Relaxed structures from a DFT study of the aqueous cleavage of the Hf-N bond of Hf(OH)3-NHHf(OH)3 (a cluster model of the oxidised surface of a nitride of Hf) by H3PO4; 3 further explicit waters

They can include metastable forms and fragments. Learned potentials proposed many of the starting structures.

An intermediate (16 H, 2 Hf, 1 N, 13 O and 1 P atoms, singlet), relaxed in B3LYP-D4 in a continuum of water:
33
pbc="F F F"
O -1.443 0.705 2.27
Hf -2.24 1.547 0.599
O -1.178 3.181 0.532
O -3.265 -0.443 0.352
N -1.357 0.741 -1.26
Hf 0.244 -0.915 -1.166
O -1.558 -1.913 -0.763
O 0.896 -3.12 -0.792
O 0.469 -0.778 1.084
O 3.642 0.952 -0.146
P 2.78 0.435 -1.389
O 1.339 1.013 -1.301
O 2.452 -1.074 -1.177
O 3.552 0.785 -2.617
O -4.1 2.298 0.69
O 2.76 0.107 2.253
O 0.175 -1.253 -3.143
H -1.002 1.264 2.927
H -0.568 3.914 0.41
H -3.686 -0.833 1.133
H -2.101 0.373 -1.862
H -1.592 -2.865 -0.599
H 1.863 -3.157 -0.695
H 1.325 -0.496 1.488
H -2.632 -1.153 -0.064
H -4.274 3.233 0.868
H 0.529 -3.602 -0.033
H -0.241 -0.294 1.591
H 2.592 0.795 2.918
H 3.312 0.665 0.746
H 3.333 -0.544 2.69
H 0.899 -1.073 -3.758
H -0.924 1.506 -1.784

An intermediate (16 H, 2 Hf, 1 N, 13 O and 1 P atoms, singlet), relaxed in B3LYP-D4 in a continuum of water:
33
pbc="F F F"
O -0.04 0.516 2.184
Hf -1.375 2.035 1.089
O -2.514 3.452 0.272
O 3.386 -3.241 -0.956
N -1.139 1.005 -0.949
Hf -0.179 -0.968 -1.302
O 0.846 -2.966 -1.53
O -1.984 2.462 2.973
O 0.482 2.871 0.804
O 2.537 1.477 0.156
P 2.376 0.037 -0.461
O 1.622 0.11 -1.827
O 1.304 -0.764 0.356
O 3.73 -0.599 -0.521
O -2.791 0.274 1.136
O -1.535 -1.735 0.032
O -0.976 -1.26 -3.064
H 0.521 -0.035 1.562
H -3.077 4.113 0.695
H 0.676 -3.459 -2.348
H -2.089 0.93 -1.33
H 1.818 -3.115 -1.288
H 3.614 -2.293 -0.759
H -2.383 -0.573 0.753
H 3.542 -3.722 -0.129
H -3.165 0.049 2.003
H -1.833 1.941 3.772
H 0.529 3.7 0.305
H -1.256 -2.338 0.736
H 1.686 2.005 0.389
H -0.498 -0.105 2.771
H -1.163 -1.498 -3.976
H -0.671 1.694 -1.548

An intermediate (16 H, 2 Hf, 1 N, 13 O and 1 P atoms, singlet), relaxed in B3LYP-D4 in a continuum of water:
33
pbc="F F F"
O -0.265 0.233 2.247
Hf -1.844 1.549 1.201
O -3.238 2.752 0.438
O 3.968 -2.423 -0.878
N -1.336 0.762 -0.893
Hf 0.048 -0.914 -1.354
O 1.481 -2.624 -1.687
O -2.551 1.714 3.089
O -0.223 2.807 1.051
O 2.105 1.912 0.456
P 2.285 0.536 -0.288
O 1.585 0.576 -1.684
O 1.386 -0.553 0.394
O 3.746 0.212 -0.319
O -2.839 -0.473 1.066
O -1.173 -2.062 -0.17
O -0.588 -1.19 -3.184
H 0.207 0.664 2.976
H -3.949 3.233 0.882
H 2.448 -2.587 -1.393
H -2.236 0.51 -1.315
H 1.461 -3.053 -2.557
H 4.602 -2.562 -1.598
H -2.254 -1.176 0.623
H 4 -1.448 -0.68
H -3.156 -0.848 1.903
H -2.408 1.12 3.838
H -0.352 3.67 0.631
H -0.804 -2.686 0.473
H 1.151 2.242 0.66
H 0.435 -0.106 1.614
H -0.67 -1.371 -4.124
H -1.021 1.584 -1.419

An intermediate (16 H, 2 Hf, 1 N, 13 O and 1 P atoms, singlet), relaxed in B3LYP-D4 in a continuum of water:
33
pbc="F F F"
O 3.259 0.102 -0.788
Hf 2.285 -1.3 0.385
O 1.485 -2.074 -1.369
O 2.178 0.17 1.855
N 0.199 -1.81 1.09
Hf -1.533 -0.543 0.397
O -1.544 0.502 2.105
O -3.087 0.555 -0.77
O -1.032 -1.633 -1.537
O 1.065 2.338 1.051
P 0.502 2.205 -0.421
O -0.253 0.87 -0.513
O 1.746 2.102 -1.391
O -0.292 3.421 -0.769
O 3.553 -2.613 1.143
O -2.847 3.057 -1.433
O -2.946 -1.833 0.846
H 4.073 0.49 -0.43
H 1.984 -1.967 -2.193
H 1.523 1.484 1.405
H 0.007 -2.782 0.823
H -0.912 1.218 2.266
H -3.024 1.535 -1.027
H -3.387 3.63 -0.868
H 1.818 -0.047 2.728
H 3.826 -3.459 0.759
H -4.024 0.331 -0.661
H -0.034 -1.856 -1.585
H -1.901 3.249 -1.18
H -1.517 -2.456 -1.704
H 2.365 1.308 -1.188
H -3.728 -2.391 0.858
H 0.191 -1.803 2.115

The products' complex (16 H, 2 Hf, 1 N, 13 O and 1 P atoms, singlet), relaxed in B3LYP-D4 in a continuum of water:
33
pbc="F F F"
O -0.562 -3.078 2.529
Hf -0.885 -1.618 1.215
O 0.478 -2.158 -0.234
O 0.781 -0.399 2.111
N -2.104 -0.595 2.989
Hf 0.737 0.738 -2.692
O 1.997 -0.311 -1.21
O 1.27 1.929 -4.21
O 0.815 -1.004 -3.659
O -0.188 2.627 0.927
P 1.149 2.514 0.24
O 2.07 1.435 0.81
O 1.848 3.954 0.415
O 1.005 2.282 -1.29
O -1.4 0.357 0.334
O -1.254 0.728 -2.32
O -2.538 -2.348 0.361
H -0.794 -3.25 3.451
H 0.198 -2.741 -0.955
H 1.382 -0.837 2.732
H -1.535 -0.487 3.834
H 2.186 0.276 -0.425
H 1.424 1.603 -5.108
H 1.114 -1.91 -3.516
H 1.304 0.327 1.634
H -1.839 0.154 -2.836
H 2.74 4.007 0.032
H -1.428 0.433 -0.662
H 1.467 -1.097 -0.83
H -2.92 -1.151 3.26
H -0.992 1.219 0.65
H -3.072 -1.937 -0.332
H -2.453 0.338 2.752

The reactants' complex (16 H, 2 Hf, 1 N, 13 O and 1 P atoms, singlet), relaxed in B3LYP-D4 in a continuum of water:
33
pbc="F F F"
O -0.015 -2.566 1.732
Hf -0.535 -0.6 2.021
O 0.507 -0.24 3.687
O -0.814 1.617 1.861
N 1.338 -0.196 0.636
Hf 1.497 -1.036 -1.377
O -0.338 -1.614 -1.94
O 1.597 -2.961 -0.2
O 1.473 0.776 -2.295
O -2.193 3.956 -1.91
P -1.445 2.621 -1.415
O -2.547 1.657 -1.071
O -0.652 2.175 -2.715
O -0.467 2.929 -0.306
O -1.696 -0.51 0.112
O -2.305 -0.925 2.942
O 3.254 -1.633 -2.11
H -0.588 -3.288 2.027
H 0.749 0.566 4.16
H -0.486 2.157 2.596
H 1.429 0.824 0.593
H -0.6 -2.472 -2.302
H 2.46 -3.272 0.112
H 2.254 1.336 -2.418
H -0.672 2.152 1.001
H -2.058 0.345 -0.283
H 0.188 1.623 -2.537
H 0.967 -2.933 0.607
H -1.318 -1.009 -0.659
H -3.134 -1.11 2.48
H -1.59 4.676 -2.163
H 3.614 -2.53 -2.073
H 2.127 -0.513 1.21
